Calculated properties

Ni(tmeda)(C2H4)Cl adsorbed on Al-terminated NiAl(100), tmeda: tetramethylethylenediamine by r2SCAN+rVV10//rev-vdW-DF2 (remark: the same calculation in rev-vdW-DF2 missed its lab check; a bond is so stretched that an adsorbate may be little more than its pieces; some starts fell apart, so it may be short-lived) → reaction energy of formation from solid nickel and the gases CH4, NH3, HCl and H2 4.74 eV
thermal atomic layer deposition of CoSi2 on the Co/Si-terminated CoSi2(110) surface using Co(Me-amd)_2, followed by SiH4 and then H2, doses: 10 Pa for 2 s then 100 Pa for 10 s then 100 Pa for 10 s, with 5 s purges, Me-amd: N,N'-dimethylacetamidinate by a mean-field microkinetic model on rev-vdW-DF2 (worse than guessing on published processes) (remark: this model missed its lab check; the model has no sink for the precursor's carbon, so any that stays limits growth; self-limited growth) → net number of Co atoms deposited per unit area per cycle at 300 °C 3.7 atoms/nm², net number of Si atoms deposited per unit area per cycle at 300 °C 7.3 atoms/nm², net number of Co atoms deposited per unit area per cycle at 400 °C 3.2 atoms/nm², net number of Si atoms deposited per unit area per cycle at 400 °C 6.5 atoms/nm²
unmodified ruthenium (0001), ordered monolayer of the thiol C18H38S (R-SH → RS* + ½ H2, R = octadecyl), molecules packed at 4.54 per nm², 2 to a cell by rev-vdW-DF2 (remark: this kind of calculation missed its lab check; such tilts were far too large) → mean tilt angle θ of the tails relative to the surface normal 37.5 deg
bare Cu(110), ordered monolayer of the carboxylic acid C13H26O2 (R-COOH → RCOO* + ½ H2, R = dodecyl), 4.46 molecules per nm², 2 per cell by r2SCAN+rVV10 on rev-vdW-DF2 geometries (remark: this kind of calculation missed its lab check; such changes were mostly too negative; a thicker slab binds a little more weakly) → work function shift ΔΦ on coating -0.44 eV
amorphous In-Ga-Zn-O (In:Ga:Zn = 2:1:2), In atom (bonded to 5 O; to 6 O without the defect; 2.69 Å from the defect) at an O vacancy (charge +2; the missing O was bonded to 2 In, 1 Ga and 1 Zn; nearest metals Zn at 2.0 Å, Ga at 2.5 Å, In at 2.6 Å, In at 2.7 Å and Ga at 2.8 Å) by DFT-r2SCAN (remark: not checked against measurements; a learned potential made the glass; without the cell's charged background, about 0.2 eV higher per unit of positive charge; with the core hole its sign may differ) → In 1s binding energy shift without final-state effects, relative to the In average in the defect-free film -0.05 eV, In 1s BE shift (initial state only, same atom, defective minus pristine) 0.16 eV
reaction Zr(CH3)2Cp2* → Zr(cyclo[CCHCHCHCH])(CH3)2(Cp)* + H* on Si-terminated ZrSi2(021) (axes c < a < b) by rev-vdW-DF2 (remark: this method missed its lab check; a lower path, on which other bonds change too, may exist) → energy barrier for the surface reaction from the adsorbed initial state 1.12 eV, transition-state energy relative to the gas-phase reactant -0.11 eV
reaction H2* → 2 H* on Al/Ir-terminated IrAl(110) precovered with 8.8 Cl per nm², 1.02 nm² of surface per periodic cell by optB88-vdW//rev-vdW-DF2 (remark: not checked against measurements; the surface itself rearranges) → reaction energy for separately adsorbed reactants and products -0.15 eV
TaN (Fm-3m, no. 225), free-standing 1.02 nm diameter [110] nanowire, periodic Ta12N12 cell of 24 atoms, current parallel to the wire, at 300 K by DFT-r2SCAN (remark: not checked against measurements; magnetic here, unlike the bulk, perhaps spuriously; another spin state competes) → conductance in the ballistic limit (Fermi energy shifted by -0.2 eV) 4.74 G₀, conductance in the ballistic limit (Fermi energy shifted by -0.1 eV) 4.86 G₀, conductance in the ballistic limit (Fermi energy shifted by +0.1 eV) 4.38 G₀, conductance in the ballistic limit (Fermi energy shifted by +0.2 eV) 5.78 G₀
diffusion of the pair of substitutional W and a vacancy on Al sites along the Σ5 (210)[001] symmetric tilt grain boundary in L12 Al3Sc by DFT-r2SCAN (remark: not checked against measurements) → segregation energy relative to the same defect in bulk Al3Sc (negative = favourable) -1.33 eV
amorphous indium zinc oxide with an atomic In:Zn ratio of 1:1, O atom (bonded to 2 In and 2 Zn; 3.40 Å from the defect) at an O vacancy with one H 2.2 Å away (charge -1; as H on metal; the missing O was bonded to 2 In and 1 Zn; the metals nearest to the vacant site are Zn at 1.7 Å, In at 1.7 Å, In at 1.9 Å, Zn at 3.1 Å and Zn at 3.5 Å) by LAK on r2SCAN geometries (remark: such values missed their lab check; a learned potential made the glass; it may ionize in a larger cell; metals trap two of the electrons, and in HSE06 such forms are almost never as stable as charge +1) → ¹⁷O quadrupolar coupling constant C_Q -2.22 MHz
interfacial N dangling bond backed by two Ga and one Al, with F added, in Si3N4 on the polar faces of Al0.25Ga0.75N, distance from interface 2 1.0 Å, within Al0.25Ga0.75N, (000-1) N-face in contact with Si3N4 by TASK (remark: one site in one model; shallow levels aren't counted; a lower structure may be missing; the passivant doesn't stay bonded at the defect; the defect moves or rebonds away from this site; a nearby site is lower; a lower state of another sort isn't counted; its depth differs with its charge) → q(EF = E_VBM), Al0.25Ga0.75N 0.00 e, charge state with the lowest formation energy for EF at the CBM of Al0.25Ga0.75N -2 e
wurtzite ZnO, Ir_Zn defect, charge +2, spin 1/2, about Cs symmetry, nucleus: Zn with 4 O at 1.94 to 2.01 Å, 3.5 Å from the atom with the most spin, mean of 2 alike by PBEsol on HSE06 geometries (remark: sensitive to the k-mesh) → ⁶⁷Zn quadrupolar coupling constant CQ 20.5 MHz, Voronoi atomic spin population ρ 0.019 electrons
SnF4(001) slab, reaction Sn* + 4 F* + 4 CF3COOH(g) → Sn vacancy + Sn(CF3COO)4(g) + 4 HF(g) at a top Sn atom (originally bonded to 6 F), simulation cell with a 1.65 nm² cross-section parallel to the surface by HSE06-D3(BJ)//r2SCAN+rVV10 (remark: r2SCAN+rVV10 missed its lab check on which materials etch) → overall reaction energy, normalized per atom removed 3.95 eV
free-standing (-111) slab of monoclinic (P21/c) ZrO2 with 6 cation layers, 2 Zr replaced by Ga in the middle of the film, with 1 O vacancy, per 44 Å² cell, no adsorbates by one-shot HSE06 on r2SCAN+rVV10 orbitals and geometries (remark: not checked against measurements; the k-mesh can miss a band edge) → ionisation energy on the higher-vacuum-level side 7.63 eV, ionisation energy on the lower-vacuum-level side 7.53 eV, electron affinity referenced to the higher of the slab's two vacuum levels 2.55 eV, electron affinity (EA) on the lower-vacuum-level side 2.45 eV, calculated band-gap energy (counting any surface states) 5.08 eV
gaseous Al(CF3)3, name: tris(trifluoromethyl)aluminium by binary-encounter-Bethe (BEB) theory on G0W0 levels//ωB97X-D3(BJ) (remark: not checked against measurements) → electron-impact total ionization cross section (TICS) at 200 eV 15.6 Å², electron-impact total ionization cross section (TICS) at 500 eV 10.4 Å², electron-impact total ionization cross section (TICS) at 1000 eV 6.63 Å²
unmodified (-111) face of monoclinic-phase HfO2, etch step *OH + *OH → *O + H2O(g) (H2O forming from OH and a neighbouring OH; once the site has reacted with 2 HF), simulation cell with a 1.31 nm² cross-section parallel to the surface by rev-vdW-DF2//r2SCAN+rVV10 (remark: not checked against measurements; the initial surface may have a lower form; the reference surface relaxed to a lower form) → surface reaction energy before product desorption 1.07 eV